Computed values

Calculations on CaAl2ZrO6 [R32] with GGA-PBEsol yield a hole eff. mass (directional harmonic avg.) of 0.976 m_0.
Calculations on NaZnCO3F [P-6m2] with r²SCAN (remark: doubtful) yield a hole eff. mass (directional harmonic avg.) of 2.487 m_0.
With PBE+D3(BJ), we obtain for InAl3P2As2 [Pm] (+0.8% biaxial strain in the (001) plane) a hole eff. mass (directional harmonic avg.) of 0.223 m_0, a strain energy per atom of 1.421 meV per atom and an average in-plane stress (tensile positive) of 1.244 GPa.
With r²SCAN, we obtain for titanium orthosilicate [P-6m2] (remark: doubtful) a hole eff. mass (directional harmonic avg.) of 1.695 m_0.
Calculations on wurtzite cuprous chloride [P6_3mc] (+0.8% uniaxial strain along [1-100]) with revPBE yield a hole eff. mass (directional harmonic avg.) of 1.366 m_0, a strain energy per atom of 0.096 meV per atom and a σ (uniaxial, tension positive) of 0.193 GPa. Measurements on unstrained CuCl (F-43m) find a hole mass of 2 m_e (from emission band temperature shift, exciton-electron collision emission).
Calculations on an isolated sheet of GeSnS2Se2 (+2.4% uniaxial strain along a shortest lattice vector) with LDA yield a hole eff. mass (directional harmonic avg.) of 0.424 m_0.
With WC, we obtain for BaCaTi2O6 [P4/mmm] (remark: doubtful) a hole eff. mass (directional harmonic avg.) of 1.149 m_0.
With GGA-PBE, we obtain for Pb3Mg2S3Se2 [R3m] a hole eff. mass (directional harmonic avg.) of 0.227 m_0.
With LDA, we obtain for K2VNbO6 [Fm-3m] (remark: doubtful) a hole eff. mass (directional harmonic avg.) of 1.383 m_0.
With mBJ, we obtain for NaAg7O4 [R-3m] a hole eff. mass (directional harmonic avg.) of 0.821 m_0.
With GGA-PBE, we obtain for Sc4InN5 [Immm] (+1.6% biaxial strain in the (010) plane) a hole eff. mass (directional harmonic avg.) of 0.443 m_0, a strain energy per atom of 6.369 meV per atom and an average in-plane stress (tensile positive) of 5.372 GPa.
Calculations on ordered PbS0.2Te0.8 [I4/mmm] (-1% biaxial strain in the (001) plane) with GGA-PBEsol (remark: doubtful: the gap is so narrow that the bands may be inverted) yield a hole eff. mass (directional harmonic avg.) of 0.108 m_0.
With r²SCAN+rVV10, we obtain for Sr2HfPbO6 [Fm-3m] (remark: doubtful) a hole eff. mass (directional harmonic avg.) of 1.257 m_0.
With GGA-PBEsol, we obtain for Hf2GeSiO8 [Cmm2] a hole eff. mass (directional harmonic avg.) of 2.008 m_0, a G_Hill of 126.5 GPa, an aggregate Young's modulus Y (VRH) of 321.4 GPa, a Voigt-Reuss-Hill Poisson ratio ν_VRH of 0.271 and a polycrystalline longitudinal sound velocity of 7.198 km/s.
With GGA-PBEsol, we obtain for MnCdB4H16 [Cmm2] a hole eff. mass (directional harmonic avg.) of 1.111 m_0 and a largest on-site spin moment of 4.298 Bohr magnetons.
With r²SCAN, we obtain for AlF3 [Pm-3m] (+1% biaxial strain in the (001) plane) (remark: doubtful) a hole eff. mass (directional harmonic avg.) of 2.290 m_0.